ZrO (#189), on the lattice of TiO / HSE06 hybrid DFT / computed bandgap 0.00 eV
SnSi3 (#44), +1.6% uniaxial strain along [001] / DFT-LDA (remark: doubtful: the gap is so narrow that the bands may be crossed or inverted) / computed bandgap 0.03 eV
SnIrSr (#129) / BEEF-vdW / computed bandgap 0.00 eV
Zn4CaO5 (#139) / DD-RSH-CAM / computed bandgap 3.93 eV
Al2CuAgS4 (#82) / DFT-LDA / computed bandgap 1.51 eV
ZnCd2MgS4 (#6) / HSE06 hybrid DFT / computed bandgap 2.86 eV
Y2CS (#160), -2.25% biaxial strain in the (11-20) plane, other dimensions held / MS1 / computed bandgap 0.59 eV
Mg2BaAs2O8 (#148) / HSE06 hybrid DFT / computed bandgap 5.76 eV
TiSb2 (#129) / HISS / computed bandgap 0.00 eV
Ge5Si (#119) / r2SCAN meta-GGA / computed bandgap 0.65 eV
CdAs2 (I4122), +1.6% uniaxial strain along [001], other dimensions held / r2SCAN50 / computed bandgap 2.98 eV; vs measured: unstrained CdAs2 (tetragonal, I4122): band gap = 1.0 eV
GaCd2LiS4 (#121), on the lattice of LiZn2GaS4 / B3LYP / computed bandgap 3.82 eV
GaRuTi (#189) / HISS / computed bandgap 0.00 eV
zinc-blende GaN, +1.2% biaxial strain in the (110) plane / HSE12s / computed bandgap 3.01 eV; vs measured: unstrained GaN (zincblende, F-43m): band gap = 3.23 eV (298 K)
Ti3B4 (Immm) / DFT (PBEsol) / computed bandgap 0.00 eV
HgS (P63mc), on the lattice of HgSe / DFT-LDA / computed bandgap 0.00 eV; vs measured: unstrained HgS (α, P3121): band gap = 2.03 eV (direct)
AuIr2La2 (#71) / HSE03 / computed bandgap 0.00 eV
BiAuNaCs (#40) / GAM / computed bandgap 0.29 eV
PbBaC4N4S4 (#5) / r2SCAN meta-GGA / computed bandgap 3.29 eV
Li2RbKTe2 (#99) / evGW0@r2SCAN / computed bandgap 4.11 eV
AlIn2ScO6 (#12) / HSE06 hybrid DFT / computed bandgap 3.23 eV
RuNbGe (#187) / HSE12s / computed bandgap 0.00 eV
BeCsBrCl2 (#9), -1.2% uniaxial strain along [100] / r2SCANh / computed bandgap 6.52 eV
NiAlGe (P4/nmm) / PBEsol+DMFT / computed bandgap 0.00 eV
Ti2YN3 (#164) / HISS / computed bandgap 0.00 eV
AgHg2GaSe4 (I-42m) / revM11 / computed bandgap 4.57 eV
Pd8Te (#139), +2% uniaxial strain along [001], other dimensions held / HSE06 hybrid DFT / computed bandgap 0.00 eV
Ga4CN2O (#121) / HSE06 hybrid DFT / computed bandgap 2.72 eV
Al2SSeTe (#8), on the lattice of Ga2SSeTe / DD-RSH-CAM / computed bandgap 2.57 eV
Sn5Si7 (#8), at 3 GPa / SG4 / computed bandgap 0.00 eV
GaZn2Rh4Ti (#123) / LDA+SOC / computed bandgap 0.00 eV
Y2Ag3 (I4/mmm) / r2SCAN+D3(BJ)-ATM / computed bandgap 0.00 eV